Computed values

Crystal  Symmetry  Case  Functional  Result
Mg2RhNiSb2  C2/c  Si atom occupying a Sb lattice site, site fraction 1/8  r2SCAN  density of states within about 0.4 eV of the Fermi level 0.535 states/eV per atom
CuIn2S2Se2  C2  neutral S vacancy, 35-atom cell  LDA  density of states within about 0.4 eV of the Fermi level 0.550 states/eV per atom
ScSe  P6_3/mmc  -  r2SCAN+SOC  density of states within about 0.4 eV of the Fermi level 0.495 states/eV per atom
Hf2Zr5TaON7  P1  close pair  r2SCAN  density of states within about 0.4 eV of the Fermi level 0.304 states/eV per atom
MgHfNi4  F-43m  neutral Hf-on-Mg antisite, 24 atoms/cell  PBEsol  density of states within about 0.4 eV of the Fermi level 0.760 states/eV per atom
Ag2CoSn3Se8  R-3m  neutral Se-on-Ag antisite, 28 atoms/cell  LDA  density of states within about 0.4 eV of the Fermi level 0.270 states/eV per atom; net spin moment of the cell 0.000 μB; largest spin moment on one atom 0.000 μB
La5Zn2Sn  I4/mcm  neutral La vacancy (14-fold site), 32-atom cell  PBEsol  density of states within about 0.4 eV of the Fermi level 1.276 states/eV per atom
NiCu5Al4  P3m1  In atom occupying an Al lattice site (site 2 of 4), x_In = 25%  r2SCAN  density of states within about 0.4 eV of the Fermi level 0.453 states/eV per atom; spin polarisation near the Fermi level -22.14 %
Hf2AlSi2  Immm  neutral vacant Si site, 30 atoms/cell  TM  density of states within about 0.4 eV of the Fermi level 0.365 states/eV per atom
Si2C  Cm  S atom occupying a C lattice site (site 1 of 4), site fraction 1/12  HISS  density of states within about 0.4 eV of the Fermi level 0.019 states/eV per atom
Ti3CS  Cmcm  neutral interstitial O, 30 atoms/cell  r2SCAN  density of states within about 0.4 eV of the Fermi level 0.429 states/eV per atom
TaWMoP3  R3  neutral W self-interstitial, 24 atoms/cell  LDA  density of states within about 0.4 eV of the Fermi level 0.436 states/eV per atom
Ni5GeSi  P4/mmm  neutral Si-on-Ge antisite, 28 atoms/cell  BLYP  density of states within about 0.4 eV of the Fermi level 0.423 states/eV per atom
Ag4CuNi4  C2/m  -  PBEsol  density of states within about 0.4 eV of the Fermi level 1.032 states/eV per atom; spin polarisation near the Fermi level -39.26 %; largest spin moment on one atom 0.451 μB; energy of mixing from Ag4Cu5 and Ag4Ni5 in the C2/m structure 11.28 meV/atom
YAu8Al4  C2/m  neutral interstitial H, 26 atoms/cell  HSE06  density of states within about 0.4 eV of the Fermi level 0.266 states/eV per atom
Mo2C  I4/mcm  -  mBEEF  density of states within about 0.4 eV of the Fermi level 0.575 states/eV per atom